{"formula": "CaFe2C2", "sg": "I4/mmm, No. 139", "case": "at p = 2 GPa", "xc": "DFT-LDA", "density of states N(E) averaged over approximately EF ± 0.2 eV [states/eV per atom]": 0.531}
{"formula": "Ta3Y2S6", "sg": "R32", "xc": "HSE06 hybrid DFT", "ΔHf [eV atom⁻¹]": -1.39}